Task: estimate the r2SCAN+rVV10 result for C$_{8}$H$_{6}$F$_{3}$NO (space group P$\bar{1}$, triclinic).
Answer: electron effective mass 2.40 m_e

Q: What does DFT (r2SCAN) give for U3Pd3Sb4 (space group I-43d)?
A: The electron effective mass is 9.80 m_e.

Task: estimate the DFT (r2SCAN) result for KSr2F6 (space group Immm).
Answer: electron effective mass 4.20 m_e

Task: estimate the DFT (r2SCAN) result for the rubidium hafnium tungsten oxide Rb$_{2}$HfW$_{3}$O$_{12}$ (space group R$\bar{3}$m, rhombohedral).
Answer: electron effective mass 1.50 m_e

Task: estimate the DFT (r2SCAN) result for the thallium silver gallium sulfide TlAg$_{2}$GaS$_{4}$ (space group I$\bar{4}$, tetragonal).
Answer: electron effective mass 0.12 m_e

Task: estimate the DFT (r2SCAN) result for ZrAg$_{2}$Se$_{2}$S (space group C2/m, monoclinic).
Answer: electron effective mass 1.70 m_e

Q: What does DFT (r2SCAN) give for the sodium gallium fluoride Na$_{3}$GaF$_{6}$ (space group R$\bar{3}$, rhombohedral)?
A: The electron effective mass is 0.58 m_e.

Q: What does r2SCAN+rVV10 give for the mercury uranium bromide HgUBr$_{3}$ (space group R$\bar{3}$, rhombohedral)?
A: The electron effective mass is 12.00 m_e.